Simulation summary

rhombohedral TeZn in #166, free-standing 2D crystal, 2 layers thick by r2SCAN+D3(BJ) -> direction-averaged hole mass mh (harmonic mean) 0.243 m0
rhombohedral Sn2Te3 in #166, point defect P_Te (3-fold site), 1 out of 21 by DFT (LDA) (remark: doubtful) -> electronic DOS in a window of about ±0.4 eV centered on the Fermi energy 0.463 states/eV per atom
B2 AlCo in #221, point defect Sb_Co, 1 out of 16 by DFT-r2SCAN (remark: doubtful: the cells may be in different spin or electronic states, so their differences needn't come from the stated change) -> electronic DOS in a window of about ±0.4 eV centered on the Fermi energy 0.368 states/eV per atom, net spin magnetization integrated over the cell 8.128 μ_B
tetragonal CsNaSb in #139, point defect Si_Sb, 1 out of 10 by PET-MAD-S 1.6 (machine-learned potential) -> ΔE_sub 2.1 eV